{"compound": "tantalum at the Σ5 (001) twist grain boundary in face-centered cubic copper", "system": "replacing the least crowded copper atom, one solute atom for every 0.64 nm²", "method": "r2SCAN meta-GGA", "remark": "this method missed its lab check", "dopant or impurity segregation energy, bulk Cu substitutional site as zero (negative if trapped) [eV]": -0.49}
{"compound": "F at the coincidence-lattice interface between Cu(111) and Si-terminated 3C-SiC(111)", "system": "substituting on the most open Cu site, one solute atom per 0.72 nm², matched at 13:9 surface cells, rotated by 13.9°, SiC strained by -1.4% and -1.4%", "method": "r2SCAN meta-GGA", "remark": "not checked against measurements; an idealized interface, with no sites tried inside the SiC; the solute relaxes over 1 Å off that site", "dopant or impurity segregation energy, bulk Cu substitutional site as zero (negative if trapped) [eV]": -1.90}
{"compound": "S at the coincidence interface of Cu(111) with Mo(110)", "system": "substituting on the most compressed Cu site, one solute atom per 1.11 nm², matched at 10:8 surface cells, rotated by 5.3°, Mo strained by 0.3% and -1.7%", "method": "r2SCAN meta-GGA", "remark": "not checked against measurements; an idealized interface, with no sites tried inside the Mo", "dopant or impurity segregation energy, bulk Cu substitutional site as zero (negative if trapped) [eV]": -0.04}
{"compound": "Rh at the Cu(111)/β-Si3N4(0001) coincidence interface", "system": "area per solute 0.50 nm², supercell with 9:1 surface cells, rotation angle 0°, in-plane strains in Si3N4 of -0.3% and -0.3%", "method": "RPBE", "remark": "not checked against measurements; an idealized interface, with no sites tried inside the Si3N4", "energy change on moving the solute from a substitutional site in bulk Cu to the most stable segregation site [eV]": -0.30}
{"compound": "P at the Cu(001)/TiN(001) coincidence interface", "system": "solute replacing Cu, d = 1.6 Å from the interface plane, solute density 1/0.83 nm⁻², coincidence cell 13:9, twist 33.7°, ε(TiN) = 1.5%, 1.5%", "method": "r2SCAN meta-GGA", "remark": "not checked against measurements; an idealized interface, with no sites tried inside the TiN", "dopant or impurity segregation energy, bulk Cu substitutional site as zero (negative if trapped) [eV]": -1.02}
{"compound": "Ge at the Cu(111)/TaN(0001) coincidence interface with Ta-terminated WC-type TaN", "system": "area per solute 0.66 nm², supercell with 4:3 surface cells, rotation angle 30°, in-plane strains in TaN of -0.6% and -0.6%", "method": "DFT (PBEsol)", "remark": "not checked against measurements; an idealized interface, with no sites tried inside the TaN", "energy change on moving the solute from a substitutional site in bulk Cu to the most stable segregation site [eV]": -0.38}
{"compound": "Re at the coincidence interface of Cu(111) with bcc Ta(110)", "system": "one solute atom per 0.78 nm², matched at 14:10 surface cells, rotated by 10.2°, Ta strained by 3.1% and -2.7%", "method": "DFT (PBEsol)", "remark": "not checked against measurements; an idealized interface, with no sites tried inside the Ta", "energy change on moving the solute from a substitutional site in bulk Cu to the most stable segregation site [eV]": -1.39}
{"compound": "Zr-segregated Cu(111)/wz-AlN(0001) coincidence interface, Al-terminated", "system": "area per solute 0.72 nm², supercell with 13:9 surface cells, rotation angle 13.9°, in-plane strains in AlN of -2.2% and -2.2%", "method": "DFT (PBEsol)", "remark": "not checked against measurements; an idealized interface, with no sites tried inside the AlN", "energy change on moving the solute from a substitutional site in bulk Cu to the most stable segregation site [eV]": -0.40}
{"compound": "Ag at the coincidence interface of Cu(111) with O-terminated α-Al2O3(0001)", "system": "one solute atom per 0.72 nm², matched at 13:4 surface cells, rotated by 13.9°, Al2O3 strained by -4.2% and -4.2%", "method": "DFT (PBEsol)", "remark": "not checked against measurements; an idealized interface, with no sites tried inside the Al2O3", "energy change on moving the solute from a substitutional site in bulk Cu to the most stable segregation site [eV]": -0.10}
{"compound": "S at the coincidence interface of Cu(111) with two sheets of 2H-MoS2", "system": "most compressed Cu site, solute density 1/1.04 nm⁻², coincidence cell 19:12, twist 6.6°, ε(MoS2) = -0.2%, -0.2%", "method": "r2SCAN+rVV10", "remark": "not checked against measurements; an idealized interface, with no sites tried inside the MoS2", "dopant or impurity segregation energy, bulk Cu substitutional site as zero (negative if trapped) [eV]": 0.13}